compound; system; method; remark; result
the gas-phase reaction C6H6 → cyclo[CCCHCHCHCH] + H2; -; RPBE//PBE0-D3(BJ); not checked against measurements; ΔH_r(T = 298 K) 359.2 kJ/mol
gas-phase reaction Co(iPr-amd)2 → Co(iPr-amd) + iPr-amd; iPr-amd: N,N'-diisopropylacetamidinate; rev-vdW-DF2//PBE0-D3(BJ); not checked against measurements; ΔH_r(T = 298 K) 362.9 kJ/mol
gas-phase reaction V(OiPr)4 + H2O → V(OH)(OiPr)3 + iPrOH; -; PBE0-D3(BJ); not checked against measurements; "298 K reaction enthalpy 17.1 kJ/mol; entropy change of the reaction at 298 K and 1 bar 38 J/(mol K)"
gas-phase reaction Rh(cod)Cp → Rh(cyclo[CH2CH2CHCHCH2CHCHCH])Cp + H; cod: 1,5-cyclooctadiene; r2SCAN+rVV10//PBE0-D3(BJ); not checked against measurements; ΔH_r(T = 298 K) 350.8 kJ/mol
gas-phase reaction Zn(iPr-amd)(C2H5) → Zn(C2H5) + iPr-amd; iPr-amd: N,N'-diisopropylacetamidinate; r2SCAN+rVV10//PBE0-D3(BJ); not checked against measurements; ΔH_r(T = 298 K) 340.8 kJ/mol
gas-phase reaction ReO3(OiPr) → ReO3(OH) + propene; -; CCSD(T)//PBE0-D3(BJ); not checked against measurements; 298 K reaction enthalpy 82.6 kJ/mol
gas-phase reaction Si(CH3)3(N(CH3)2) + Si(OOH)(OSiH3)3 → Si(CH3)3(OOSi(OSiH3)3) + HN(CH3)2; "second reactant: a molecular model of a hydroperoxide; surface modeled: silica"; PW6B95-D3(BJ)//ωB97X-D3(BJ); not checked against measurements; ΔH_r(T = 298 K) -64.7 kJ/mol
gas-phase reaction CF2CCHC(CF2)OH → CF2CCC(CF2)OH + H; -; CCSD(T)//PBE0-D3(BJ); not checked against measurements; ΔH_r(T = 298 K) 384.8 kJ/mol
TiBr₄ + CH₃OH → Ti(CH₃O)Br₃ + HBr (gas-phase protonolysis); -; CCSD(T)//ωB97X-D3(BJ); the same calculation in ωB97M-V missed its lab check on transition metals' reaction enthalpies; ΔH_r(T = 298 K) -16.4 kJ/mol
gas-phase reaction MoOF4 + Si(OH)(OSiH3)3 → Mo(OSi(OSiH3)3)(OH)F4; "second reactant: a molecular model of a lone silanol; surface modeled: silica"; r2SCAN-D4//ωB97X-D3(BJ); not checked against measurements; ΔH_r(T = 298 K) -8.0 kJ/mol
CoCl₂ + HI → CoClI + HCl (gas-phase protonolysis); -; ωB97M-V//ωB97X-D3(BJ); this method missed its lab check on transition metals' reaction enthalpies; "ΔH_r(T = 298 K) -12.7 kJ/mol; free enthalpy of reaction Δ_rG at 100 °C and 1 bar -14.0 kJ/mol; free enthalpy of reaction Δ_rG at 200 °C and 1 bar -14.2 kJ/mol; free enthalpy of reaction Δ_rG at 300 °C and 1 bar -14.5 kJ/mol; free enthalpy of reaction Δ_rG at 400 °C and 1 bar -14.6 kJ/mol"
gas-phase reaction TaI5 + H2O → TaI4(OH) + HI; -; PBE0-D3(BJ); not checked against measurements; "298 K reaction enthalpy -2.4 kJ/mol; entropy change of the reaction at 298 K and 1 bar 17 J/(mol K)"